DFT results

crystal, symmetry, system, method, remark, top zone-centre optical mode [cm^-1]
Pt3Pd, I4/mmm, "(001) plane strained biaxially by +3%, remaining dimensions unchanged", PET-OMAD-S (machine-learned potential), without LO-TO splitting, 183